Simulation summary

Within EAM (force field), MgPd5 in Cmmm (+1.2% biaxial strain in the (001) plane) is found to have a minimum optical phonon frequency ω_min at the Γ point (imaginary modes negative) of 92.99 cm⁻¹.

intermetallic YAg4Al in F-43m, #216 was studied in SevenNet-l3i5 (machine-learned potential), where its minimum optical phonon frequency ω_min at the Γ point (imaginary modes negative) equals -40.82 cm⁻¹.

Within rVV10, HfZrS3Se in Pm, #6 (-1% uniaxial strain along [001]) is found to have a minimum optical phonon frequency ω_min at the Γ point (imaginary modes negative) of 60.27 cm⁻¹.

Within CAM-B3LYP, beta-carborundum (-0.5% biaxial strain in the (111) plane) is found to have a minimum optical phonon frequency ω_min at the Γ point (imaginary modes negative) of 821.6 cm⁻¹.

BaAg2GaGe (barium silver gallium germanide) in I-4m2, #119 was studied in PET-MAD-S 1.6 (machine-learned potential), where its minimum optical phonon frequency ω_min at the Γ point (imaginary modes negative) equals 25.53 cm⁻¹.

AgH4WNS4 in I-4, #82 was studied in MACE-MPA-0+D3(BJ) (machine-learned potential), where its minimum optical phonon frequency ω_min at the Γ point (imaginary modes negative) equals -73.85 cm⁻¹.

Within DFT-LDA, Rb2TlI3 in Immm (-1.5% biaxial strain in the (001) plane) is found to have a minimum optical phonon frequency ω_min at the Γ point (imaginary modes negative) of 24.52 cm⁻¹.

Within GGA-PBEsol, Ca4MgTe5 (calcium magnesium telluride) in Immm, #71 (-1% biaxial strain in the (001) plane) is found to have a minimum optical phonon frequency ω_min at the Γ point (imaginary modes negative) of 52.61 cm⁻¹, a one-third of the trace of the high-frequency dielectric tensor of 7.293 and a n∞ (orientational average) of 2.701.

BaMg2S3 (barium magnesium sulfide) in P-3m1, #164 was studied in GGA-PBEsol, where its minimum optical phonon frequency ω_min at the Γ point (imaginary modes negative) equals 83.42 cm⁻¹, its one-third of the trace of the high-frequency dielectric tensor equals 5.868, its mean κ_lat (T = 300 K) equals 2.194 W/m-K, its lattice thermal conductivity κ⊥ (normal to c) at 300 K equals 2.243 W/m-K, its phonon thermal conductivity along the c-axis at 300 K equals 2.096 W/m-K and its κl,avg (300 K, no isotope scattering) equals 2.209 W/m-K.

FeB-type MnB in Pnma (+2% biaxial strain in the (100) plane) was studied in GGA-PBEsol, where its minimum optical phonon frequency ω_min at the Γ point (imaginary modes negative) equals 236.3 cm⁻¹.

Within PET-OMat-S (machine-learned potential), intermetallic YAgZn2 in Fm-3m, #225 is found to have a minimum optical phonon frequency ω_min at the Γ point (imaginary modes negative) of 94.21 cm⁻¹.

TiZnRhGa in I-4m2 was studied in PET-OMAD-S (machine-learned potential), where its minimum optical phonon frequency ω_min at the Γ point (imaginary modes negative) equals 120.1 cm⁻¹.

Within HSE, Ti2Zn2Sn in Cmmm is found to have a minimum optical phonon frequency ω_min at the Γ point (imaginary modes negative) of 86.79 cm⁻¹.

Within r²SCAN+rVV10, SnFBr in C2/m, #12 (at 6 GPa) is found to have a minimum optical phonon frequency ω_min at the Γ point (imaginary modes negative) of -29.03 cm⁻¹.

Within r²SCAN, Mg4ZnS3Se2 in R3m, #160 (+1% biaxial strain in the (0001) plane) is found to have a minimum optical phonon frequency ω_min at the Γ point (imaginary modes negative) of 38.58 cm⁻¹, a one-third of the trace of the high-frequency dielectric tensor of 4.321, a n∞ (orientational average) of 2.079 and a refractive index difference ne − no of -0.049.

intermetallic Cu2Ag2Zn in I4/mmm, #139 was studied in r²SCAN, where its minimum optical phonon frequency ω_min at the Γ point (imaginary modes negative) equals 86.30 cm⁻¹.

Within r²SCAN, Ge5Si2C in Cmm2, #35 (at 4 GPa) is found to have a minimum optical phonon frequency ω_min at the Γ point (imaginary modes negative) of 92.40 cm⁻¹.

chalcopyrite-type ZGP (-1% biaxial strain in the (110) plane) was studied in r²SCAN, where its minimum optical phonon frequency ω_min at the Γ point (imaginary modes negative) equals 100.2 cm⁻¹, its one-third of the trace of the high-frequency dielectric tensor equals 10.47 and its n∞ (orientational average) equals 3.237. As measured, unstrained ZnGeP2 (chalcopyrite, I-42d) has an electronic permittivity of 10.07 and a refractive index of 3.1 (mid-infrared).

intermetallic V2Pd5Pt in I4/mmm, #139 was studied in SevenNet-l3i5 (machine-learned potential) (remark: not the ground state), where its minimum optical phonon frequency ω_min at the Γ point (imaginary modes negative) equals 21.75 cm⁻¹.

Ca2Ge4AsP3 in Pm, #6 (+4.5% shear strain between [010] and [001]) was studied in r²SCAN+rVV10, where its minimum optical phonon frequency ω_min at the Γ point (imaginary modes negative) equals 67.69 cm⁻¹.

niobium digermanide in P6222, #180 was studied in GGA-PBEsol, where its minimum optical phonon frequency ω_min at the Γ point (imaginary modes negative) equals 97.54 cm⁻¹.

Within SevenNet-l3i5 (machine-learned potential), Ag2CuTaTe4 in P-42m is found to have a minimum optical phonon frequency ω_min at the Γ point (imaginary modes negative) of 26.48 cm⁻¹.

Li2LaYSe4 (lithium lanthanum yttrium selenide) in P2/m, #10 was studied in r²SCAN, where its minimum optical phonon frequency ω_min at the Γ point (imaginary modes negative) equals 46.11 cm⁻¹, its one-third of the trace of the high-frequency dielectric tensor equals 5.992 and its n∞ (orientational average) equals 2.448.

Within PET-OMat-S (machine-learned potential), intermetallic CaZrCo2 in P4/mmm, #123 is found to have a minimum optical phonon frequency ω_min at the Γ point (imaginary modes negative) of 110.7 cm⁻¹.